the study of a defect (r2SCAN+rVV10, against HSE06's band edges) predicts that a cadmium atom occupying an arsenic lattice site (Cd_As) in orthorhombic SbAsS3 [Pnma, #62] has a defect formation energy E_f (EF at midgap, most favorable chemical potentials) of -0.29 eV.

the study of a defect (r2SCAN, against HSE06's band edges) gives Bi on Ge's site in CdZnGe2P4 [I-4] a defect formation energy E_f (EF at midgap, most favorable chemical potentials) of 1.82 eV and a formation energy of the defect on its preferred site (Fermi level at midgap, most favourable chemical potentials) of 1.82 eV.

the study of a defect (r2SCAN, against HSE06's band edges) predicts that interstitial Be in Ba2Si5N8 [Pmn21] has a defect formation energy E_f (EF at midgap, most favorable chemical potentials) of 1.84 eV and an interstitial formation energy at mid-gap (elemental reference) of 0.91 eV.

the study of a defect (r2SCAN, against HSE06's band edges) predicts that a gold atom occupying a silver lattice site (Au_Ag) in triclinic Ag2CuAsO4 [P1, #1] has a defect formation energy E_f (EF at midgap, most favorable chemical potentials) of 1.29 eV.

the study of a defect (r2SCAN, against HSE06's band edges, with one trapped carrier's self-interaction removed) gives a sodium atom occupying a magnesium lattice site (Na_Mg) in rock-salt magnesium sulphide [Fm-3m, #225] a defect formation energy E_f (EF at midgap, most favorable chemical potentials) of -0.44 eV.

the study of a defect (r2SCAN+rVV10, against HSE06's band edges) gives a tin atom occupying a vanadium lattice site (Sn_V) in β-vanadia a defect formation energy E_f (EF at midgap, most favorable chemical potentials) of 2.21 eV.

the study of a defect (r2SCAN, against HSE06's band edges) gives an aluminum interstitial defect (Al_i) in orthorhombic indium tin oxide (In2SnO5) [Pnma, #62] a defect formation energy E_f (EF at midgap, most favorable chemical potentials) of -2.57 eV and an interstitial formation energy at mid-gap (elemental reference) of -6.64 eV.

the study of a defect (r2SCAN, against HSE06's band edges) predicts that a chromium atom occupying an indium lattice site (Cr_In) in calcium ferrite-type strontium indate has a defect formation energy E_f (EF at midgap, most favorable chemical potentials) of 0.32 eV.

the study of a defect (r2SCAN+rVV10, against HSE06's band edges) gives an iron atom occupying an antimony lattice site (Fe_Sb) in orthorhombic Sb3AsS6 [Pmc2_1, #26] a defect formation energy E_f (EF at midgap, most favorable chemical potentials) of 0.90 eV.

the study of a defect (r2SCAN, against HSE06's band edges) gives a hydrogen interstitial defect (H_i) in monoclinic Cu2CdSnSe2S2 [C2, #5] a defect formation energy E_f (EF at midgap, most favorable chemical potentials) of 1.32 eV.

the study of a defect (r2SCAN, against HSE06's band edges) predicts that a zinc interstitial defect (Zn_i) in cubic In4GeS4 [Pa-3, #205] has a defect formation energy E_f (EF at midgap, most favorable chemical potentials) of 0.32 eV and an interstitial formation energy at mid-gap (elemental reference) of -0.19 eV.

the study of a defect (r2SCAN+rVV10, against HSE06's band edges) predicts that an oxygen interstitial defect (O_i) in monoclinic ordered CuInTe1.5S0.5 [C2, #5] has a defect formation energy E_f (EF at midgap, most favorable chemical potentials) of 1.67 eV and an interstitial formation energy at mid-gap (elemental reference) of -0.71 eV.